YAsS2 (Cm)
functional: r2SCAN meta-GGA
transverse speed of sound in a polycrystal: 2.096 km/s
elastic Debye temperature: 229.9 K

Nb3Au (P4/mmm, no. 123)
functional: MS2
density of states within about 0.2 eV of the Fermi level: 1.005 states/eV per atom
mean Fermi velocity: 3.331 10⁵ m/s

As2SSe2 (C2/m, no. 12)
functional: rVV10
mean electron effective mass: 0.13 m_e

Nb2NiAl8 (P4/mmm, no. 123)
functional: optPBE-vdW
volume: 15.8 Å³/atom

Ca2WS5 (C2)
functional: DFT (PBEsol)
remark: doubtful: two programs disagree under PBEsol
mean electron effective mass: 1.53 m_e

In2BBi3 (Cm, no. 8)
functional: HSE06 hybrid DFT
remark: without LO-TO splitting
highest zone-center phonon frequency: 524 cm-1

CsAu3Te2 (P-3m1, no. 164)
functional: MACE-MPA-0 (machine-learned potential)
remark: doubtful: it relaxed to a cell whose proportions differ from the given one's by over 8%; without LO-TO splitting
highest zone-center phonon frequency: 208 cm-1

Sc6Bi2SbS3 (C2/m, no. 12), +1.6% uniaxial strain parallel to [010]
functional: HISS
density of states within about 0.4 eV of the Fermi level: 0.362 states/eV per atom
energy relative to the unstrained cell: 1.922 meV/atom
uniaxial stress, positive in tension: 1.745 GPa